DFT results

When the metathesis reaction Al(CH₃)₃ + AlI₃ → Al(CH₃)₂I + Al(CH₃)I₂ in the gas phase is calculated with ωB97X-D3(BJ), the reaction entropy at 298 K and 1 bar is 27.5 J/(mol K) and the zero-point contribution to the reaction enthalpy is 2.0 kJ/mol. We ran ωB97M-V//ωB97X-D3(BJ) on gaseous IrCp(CO)2 (name: dicarbonyl(cyclopentadienyl)iridium) and found that its C 2p share of the orbital emptied by vertical ionization is 56 %, its Ir 5d share of the orbital emptied by vertical ionization is 28 %, its O 2p share of the orbital emptied by vertical ionization is 13 % and its root-mean-square radius of the orbital emptied by vertical ionization is 2.1 Å.